BaGaSnH (space group P3m1), La on Ba's site; HSE06; (0/+) charge transition level above the VBM: 0.82 eV; (0/+) charge transition level below the CBM: 0.00 eV